At the DFT-r2SCAN level, H at an interstitial site in amorphous In-Mg oxide (In:Mg = 5:1 at. ratio) (mean over sites) (remark: a learned potential made the glass; not checked against measurements; some of its traps are shallow in r2SCAN, and may ionise in a larger cell) shows an E(OH beside 2 trapped e⁻) − E(hydride) at charge -1 of -0.38 eV.
At the DFT-r2SCAN level, interstitial H in amorphous In-Sn oxide (In:Sn = 5:1) (mean over sites) (remark: a learned potential made the glass; not checked against measurements; some of its traps are shallow in r2SCAN, and may ionise in a larger cell) shows an E(OH beside 2 trapped e⁻) − E(hydride) at charge -1 of -0.51 eV.
At the DFT-r2SCAN level, interstitial H in amorphous Sn-Zn oxide (Sn:Zn = 2:1) (mean over sites) (remark: a learned potential made the glass; not checked against measurements; some of its traps are shallow in r2SCAN, and may ionise in a larger cell) shows an E(OH beside 2 trapped e⁻) − E(hydride) at charge -1 of -0.97 eV.
At the DD-PBE0 level, H at an interstitial site in amorphous In-W oxide (In:W = 5:1 at. ratio) (mean over sites) (remark: a learned potential made the glass; not checked against measurements) shows an E(OH beside 2 trapped e⁻) − E(hydride) at charge -1 of -0.80 eV.
At the DFT-r2SCAN level, interstitial H in amorphous In-Ga-Sn oxide (In:Ga:Sn = 4:1:1) (mean over sites) (remark: a learned potential made the glass; not checked against measurements; some of its traps are shallow in r2SCAN, and may ionise in a larger cell) shows an E(OH beside 2 trapped e⁻) − E(hydride) at charge -1 of -0.64 eV.
At the HISS level, H at an interstitial site in amorphous In-W oxide (In:W = 14:1 at. ratio) (mean over sites) (remark: a learned potential made the glass; not checked against measurements; some of its traps are shallow in r2SCAN, and may ionise in a larger cell) shows an E(OH beside 2 trapped e⁻) − E(hydride) at charge -1 of -0.45 eV.